DFT results

[PET-OMat-S (machine-learned potential)] Cr3GaB4 (space group Pmmm): Voigt–Reuss–Hill shear modulus = 110.1 GPa, Hill Young's modulus EH = 282.4 GPa
[MACE-MPA-0 (machine-learned potential)] BaSrZr2O6 (space group Pmm2), -2.4% uniaxial strain along [001]: energy difference ΔE with respect to the unstrained lattice = 6.422 meV atom⁻¹, axial stress under uniaxial loading (tensile positive) = -5.680 GPa